According to r2SCAN, MgAg2Sb (Cmcm) has a net magnetic moment μ of 0.00 μ_B/atom. At the r2SCAN level, Sr<sub>2</sub>Sb<sub>2</sub>O<sub>2</sub>Se<sub>3</sub> (C2/m) shows a net magnetic moment μ of 0.00 μ_B/atom.